{"compound": "CH2CO(a) → CHCO(a) + H(a) on the Ru(10-11) facet", "method": "RPBE//rev-vdW-DF2", "forward activation barrier from the adsorbed reactant [eV]": 0.60, "apparent activation barrier, referenced to the gas-phase reactant [eV]": -0.90}
{"compound": "BHOH(a) → BOH(a) + H(a) on the Mo(111) facet", "method": "rev-vdW-DF2", "remark": "this method missed its lab check", "forward activation barrier from the adsorbed reactant [eV]": 0.24}